Simulation summary

Q: What does r2SCAN shifted to the HSE06 gap give for Al1 F3 H2 Rb2 in Cmmm, no. 65?
A: The long-wavelength refractive index is 1.45, the clamped-ion dielectric permittivity ε(∞) is 2.11, the refractive index at 589 nm is 1.46, the double refraction at long wavelengths is 0.014, the birefringence (λ = 589 nm) is 0.017 and the νd is 55.

Q: What does r2SCAN+rVV10 shifted to the HSE06 gap give for Ba1 Ca2 Mg1 Se4 in Cmcm, no. 63?
A: The long-wavelength refractive index is 2.23, the clamped-ion dielectric permittivity ε(∞) is 4.98, the refractive index at 589 nm is 2.34, the double refraction at long wavelengths is 0.024, the birefringence (λ = 589 nm) is 0.023 and the νd is 15.